Q: What does r2SCAN give for Lu3 O7 Ta1 [P$\bar{1}$]?
A: The mean atomic volume is 12.7 Å3/atom.

Q: What does r2SCAN give for O12 P4 Sn1 Zn1 [C2/c]?
A: The bulk modulus −V(∂P/∂V) is 41.6 GPa.